Simulation summary

InP (001) (2x4 mixed-dimer reconstruction, otherwise clean), reaction C2H5* → H* + C2H4(g) (β-hydride elimination; the group's β H atom goes to a surface P atom that is bonded to its site) at the two atoms of one dimer (In-C2H5 and bare P), 2.77 nm² supercell by r2SCAN+rVV10 → d(H–P) at the TS (bond formed) 1.54 Å, transition-state interatomic distance of the C–H bond broken in the reaction 1.63 Å, transition-state interatomic distance of the In–C bond broken in the reaction, smaller of two values 2.32 Å, TS bond length of the longer of the two In–C bonds that are cleaved 3.13 Å, lower bound on the magnitude of the imaginary frequency at the transition state 750 1/cm